Computed values

| Formula | Space group | System | Functional | Remark | Equilibrium log₁₀[c_pair/(c_1 c_2)] in dilute solution at 100 °C (c_1 and c_2 for unpaired atoms, all concentrations per host atom) | Equilibrium log₁₀[c_pair/(c_1 c_2)] in dilute solution at 400 °C (c_1 and c_2 for unpaired atoms, all concentrations per host atom) |
|---|---|---|---|---|---|---|
| cubic Mo | Im3̄m | interstitial N-N pair, 108-site supercell | DFT-r2SCAN | not checked against measurements; the interaction reaches far, so further shells and periodic images may matter; only an order of magnitude, with no vibrational entropy | 5.0 | 3.1 |